Calculated properties

## Y6AlSn (P4/mmm), on the lattice of Sc6AlSn
r2SCAN meta-GGA results
average distance from each atom to its closest neighbor: 3.138 Å
average of the 12 shortest interatomic distances from the Y site: 3.160 Å

## B20 PdAl, under biaxial strain of +2% in the (001) plane, other dimensions fixed
r2SCAN meta-GGA results
average distance from each atom to its closest neighbor: 2.585 Å
shortest Al–X distance (X in the first shell): 2.585 Å
maximum first-shell Al–neighbour separation r_max: 2.707 Å

## orthorhombic Fe5Ga (Cmmm, no. 65), under biaxial strain of +1.6% in the (001) plane, other dimensions fixed
r2SCAN meta-GGA results
average distance from each atom to its closest neighbor: 2.512 Å
shortest Ga–X distance (X in the first shell): 2.538 Å
maximum first-shell Ga–neighbour separation r_max: 3.066 Å

## rhombohedral InGaZnO4 (R3m, no. 160), uniaxial [0001] strain of +2%, laterally clamped
r2SCAN meta-GGA results
average distance from each atom to its closest neighbor: 1.998 Å
shortest Ga–X distance (X in the first shell): 1.911 Å
maximum first-shell Ga–neighbour separation r_max: 1.995 Å

## InP, [001]–[110] shear strain: +5.4%
HSE06 hybrid DFT results
average distance from each atom to its closest neighbor: 2.535 Å
shortest In–X distance (X in the first shell): 2.535 Å
maximum first-shell In–neighbour separation r_max: 2.580 Å

## TaV2Si6 (C222), on the lattice of TaNb2Si6
r2SCAN meta-GGA results
average distance from each atom to its closest neighbor: 2.562 Å
average of the 10 shortest interatomic distances from the V site: 2.691 Å

## tetragonal TaIrRhZn (I-4m2, no. 119), uniaxial [001] strain of +1.5%, laterally clamped
r2SCAN meta-GGA results
average distance from each atom to its closest neighbor: 2.709 Å
shortest Rh–X distance (X in the first shell): 2.709 Å
maximum first-shell Rh–neighbour separation r_max: 2.901 Å

## trigonal Nb3Ti2Mo4 (P-3m1, no. 164), same cell size and shape as Nb3W2Mo4
r2SCAN meta-GGA results
average distance from each atom to its closest neighbor: 2.708 Å
average of the 14 shortest interatomic distances from the Ti site: 2.950 Å

## tetragonal V4RhAu3 (I4/mmm, no. 139), same cell size and shape as Ta4RhAu3
DFT (PBEsol) results
average distance from each atom to its closest neighbor: 2.812 Å
average of the 12 shortest interatomic distances from the V site: 2.855 Å

## monoclinic K2Li2Cd2Se3S (C2, no. 5), same cell size and shape as Rb2Li2Cd2Se3S
r2SCAN meta-GGA results
average distance from each atom to its closest neighbor: 2.801 Å
average of the 20 shortest interatomic distances from the K site: 3.994 Å

## rhombohedral K2BaSnI6 (R3, no. 146), uniaxial [11-20] strain of +1.6%, laterally clamped
HSE06 hybrid DFT results
average distance from each atom to its closest neighbor: 3.306 Å
shortest Ba–X distance (X in the first shell): 3.439 Å
maximum first-shell Ba–neighbour separation r_max: 3.486 Å

## orthorhombic AlNbO4 (Cmmm, no. 65), uniaxial [100] strain of +3%, laterally clamped
HSE06 hybrid DFT results
average distance from each atom to its closest neighbor: 1.957 Å
shortest Nb–X distance (X in the first shell): 1.973 Å
maximum first-shell Nb–neighbour separation r_max: 1.999 Å